First-principles data

| compound | symmetry | system | functional | result |
|---|---|---|---|---|
| B₂PSb | R3m | Ge_P defect (site 2 of 2), 1 in 18 | PET-MAD-S 1.6 (machine-learned potential) | substitution energy 1.3 eV |
| MnCuGa | P6₃/mmc | - | HSE06 | magnetic moment 1.3 μB/atom |
| Nb₂CSe₂ | R3̄m | - | rev-vdW-DF2 | lowest optical phonon at the zone centre (negative if imaginary) 107.3 cm⁻¹ |
| MgRuIrGe | F-43m | - | LDA | density of states within about 0.2 eV of the Fermi level 0.405 states/eV per atom; mean Fermi velocity 6.282 10⁵ m/s |
| LaYO₃ | P6̄m2 | - | MACE-MPA-0 (machine-learned potential) | elastic constant C44 21.86 GPa; Poisson's ratio (Hill average) 0.354; longitudinal speed of sound in a polycrystal 5.680 km/s; transverse speed of sound in a polycrystal 2.697 km/s; elastic Debye temperature 327.6 K |
| Fe₂Pd₆Ag | C2/m | - | LDA | magnetic moment 0.9 μB/atom |
| ZrMnZn₄ | F4̄3m | neutral Mn_Zn defect, 24-atom cell, from the pure elements | r2SCAN | formation energy -0.2 eV |
| LaAgSeSO₈ | P3m1 | - | SevenNet-0 (machine-learned potential) | formation energy -1.5 eV/atom |